Within DFT (r2SCAN), the Σ3 (111) symmetric tilt grain boundary about the [1-10] axis in CsCl-type NiAl, with Cl substituting for Al (7.04 solute atoms per nm²) (remark: the solute changed the boundary's structure; the solute may have parted the grains) is found to have a nearest-neighbor Cl-Ni distance (shortest) of 2.22 angstrom, a net Bader charge of the Cl solute atom of -0.63 e and an expansion normal to the boundary relative to the clean boundary of 1.88 angstrom.